Simulation summary

tetragonal Pt₂Pd₃Cu [#123] (under uniaxial strain of +1.6% in the [100] direction) was studied in GGA-PBEsol, where its V/N equals 14.2 Å³ per atom. Within HSE06 hybrid DFT, rhombohedral SrPdCuZn [#160] (remark: without LO-TO splitting) is found to have a highest Γ-point phonon frequency of 199 cm⁻¹. orthorhombic Cu₅Al₆ [#71] was studied in PET-OMat-S (machine-learned potential), where its frequency of the lowest Γ-point optical mode (negative values denote imaginary frequencies) equals 59.67 cm⁻¹. Within r2SCAN meta-GGA, trigonal BeCdHgSe₃ [#156] is found to have an E_form of -0.53 eV atom⁻¹. Within MACE-MPA-0+D3(BJ) (machine-learned potential), orthorhombic C₆H₁₃ClN₂ [#36] (at 3 GPa) (remark: doubtful: it relaxed to a cell whose proportions differ from the given one's by over 8%) is found to have a frequency of the lowest Γ-point optical mode (negative values denote imaginary frequencies) of -140.3 cm⁻¹. Heusler TiRu₂Al was studied in DFT-LDA, where its E_form equals -0.77 eV atom⁻¹. Within MACE-MPA-0 (machine-learned potential), tetragonal RbGaHf₂O₆ [#123] is found to have a frequency of the lowest Γ-point optical mode (negative values denote imaginary frequencies) of 34.83 cm⁻¹. rhombohedral Ca₈InN₄ [#166] was studied in GGA-PBEsol (remark: doubtful: the average over energy may be far from the value at the Fermi level itself, and can even change the other way), where its near-Fermi-level density of states (DOS, window half-width ≈ 0.4 eV) equals 0.393 states/eV per atom.